{"formula": "Cu3SbSe4", "sg": "Pmn21", "case": "Te substituting for Se (site 1 of 3), 1 in 16", "xc": "MS-B86bl", "remark": "doubtful: it includes the strain energy of another functional's geometry", "substitution energy E_sub [eV]": 0.21}
{"formula": "Ga3Al4P6As", "sg": "No. 8", "case": "silicon substituting for gallium (site 1 of 3), on 1 of 9 sublattice sites", "xc": "r²SCAN+rVV10", "substitution energy E_sub [eV]": 1.65}